Calculated properties

* Pb5Ge11 (P3m1), +3% biaxial strain in the (0001) plane, other dimensions held: LDA (remark: doubtful: the k-mesh, or the interpolation on it, may be too coarse) near-Fermi-level density of states (DOS, window half-width ≈ 0.4 eV) 0.220 states/eV per atom